Calculated properties

| Formula | Space group | System | Functional | Theoretical energy gap [eV] |
|---|---|---|---|---|
| W2RuNi2Si4(11-20) surface | P3m1, trigonal | 7.8 Å thick layer | WC | 0.0 |
| BaPd2Ag4 | I4/mmm, tetragonal | - | DFT (r2SCAN) | 0.0 |
| Li2BaSiTe4(100) surface | I-42m, tetragonal | 15.0 Å thick layer | SOGGA | 1.1 |
| BaSrRhGe | R3m | (11-20) surface, 4.3 Å film | HSEsol+SOC | 0.0 |
| Pd6AgBi | P4/mmm, tetragonal | - | hybrid DFT (HSE06) | 0.0 |
| In6Ga2Bi(010) surface | C2/m, monoclinic | 7.0 Å thick layer | hybrid DFT (HSE06) | 0.0 |
| Li2LaSbO4 | Imma, orthorhombic | - | hybrid DFT (HSE06) | 1.8 |
| Ca2BiS | R-3m | - | hybrid DFT (HSE06) | 0.0 |
| Ir3PtAl4 | Pmmm, orthorhombic | - | hybrid DFT (HSE06) | 0.0 |
| Au5Cu4Ge(101) surface | P4/mmm, tetragonal | 9.2 Å thick layer | DFT-PBEsol | 0.0 |
| BaGd2PdO5(101) surface | P4/mbm, tetragonal | 4.4 Å thick layer | hybrid DFT (HSE06) | 2.4 |
| HfZrZn4(100) surface | Immm, orthorhombic | 6.4 Å thick layer | HISS | 0.0 |
| Au5Zn2Ga2(100) surface | C2/m, monoclinic | 13.8 Å thick layer | DFT-PBEsol | 0.0 |
| Mg3Y3CuGe2(10-10) surface | P-62m, hexagonal | 6.2 Å thick layer | r2SCAN+D3(BJ) | 0.0 |
| LaAu4(001) surface | I4/mmm, tetragonal | 7.2 Å thick layer | hybrid DFT (HSE06) | 0.0 |
| SbBO3 | P-1, triclinic | atomically thin sheet, number of layers: 2 | HSE06+D3(BJ) | 4.3 |
| TiTaNiAu(110) surface | P4mm, tetragonal | 4.5 Å thick layer | HISS | 0.0 |
| BaAu3Bi3(0001) surface | P63/m, hexagonal | 12.0 Å thick layer | DFT (r2SCAN) | 0.0 |
| Sc2PtPdGa4 | - | thin film exposing the (010) face, ~8 Å thick, indexed on the ordered crystal's axes, outermost Ga replaced by In | HISS | 0.0 |
| Ni6AlCu | C2/m | - | HISS | 0.0 |
| FeRhPdZn(110) surface | F-43m, cubic | 4.2 Å thick layer | hybrid DFT (HSE06) | 0.0 |
| Mg2Ir3Sb | P-3m1 | (10-10) surface, 3.8 Å film | HISS | 0.0 |
| Nb5W3(110) surface | P4/mmm, tetragonal | 9.1 Å thick layer | hybrid DFT (HSE06) | 0.0 |
| InAl5P2Bi3As | P1, triclinic | - | hybrid DFT (HSE06) | 0.5 |
| Ti6C2O | P42/mnm | - | HSEsol | 0.0 |
| Pt4Ag(10-11) surface | R-3m, rhombohedral | 4.8 Å thick layer | hybrid DFT (HSE06) | 0.0 |
| Mn2CoZn(110) surface | F-43m, cubic | 8.0 Å thick layer | TASK | 0.0 |
| La2ZrRuAs2O2 | P-4m2 | - | PBEsol+DMFT | 0.0 |
| KCdSbCl6 | P312, trigonal | - | hybrid DFT (HSE06) | 4.3 |
| hexagonal TbH3O3(0001) surface | - | 8.8 Å thick layer | DFT-PBEsol | 0.0 |
| D019 MoIr3(10-10) surface | - | 4.7 Å thick layer | hybrid DFT (HSE06) | 0.0 |
| ZrNiSi2 | Cmcm, orthorhombic | - | hybrid DFT (HSE06) | 0.0 |